{"formula": "Me-amd* + N2H4* → HMe-amd* + NH2NH* on the Ru(10-15) surface", "case": "HMe-amd: N,N'-dimethylacetamidine, Me-amd: N,N'-dimethylacetamidinate", "xc": "rev-vdW-DF2", "remark": "this method missed its lab check", "activation barrier from the separately adsorbed reactants [eV]": 0.89}
{"formula": "reaction Mo(PhEt)2* + O* → Mo(PhEt)* + cyclo[C(CH2CH3)CHCH(O)CHCHCH]* on Mo(111)", "case": "PhEt: ethylbenzene", "xc": "RPBE//rev-vdW-DF2", "remark": "only an estimate, as no saddle converged", "activation barrier from the separately adsorbed reactants [eV]": 0.41}
{"formula": "step from cyclo[CH2CHCHCHCH2CHCHCH]* and O* (initial state) to cyclo[CCHCH2CHCHCHCH2CH]* and OH* (final state) on the Rh(111) facet", "xc": "r2SCAN+rVV10//rev-vdW-DF2", "remark": "the same calculation in rev-vdW-DF2 missed its lab check; the slab's lower magnetic state isn't used", "activation barrier from the separately adsorbed reactants [eV]": 1.61}
{"formula": "reaction SiN(CH3)2* + H* → HN(CH3)2* + Si* on Si/Ti-terminated C54-TiSi2(131) (axes a < b < c)", "xc": "rev-vdW-DF2", "remark": "this method missed its lab check", "activation barrier from the separately adsorbed reactants [eV]": 1.13}
{"formula": "reaction CCHCHO* + O* → CCHCO* + OH* on the Ir(111) surface", "xc": "RPBE//rev-vdW-DF2", "activation barrier from the separately adsorbed reactants [eV]": 1.72}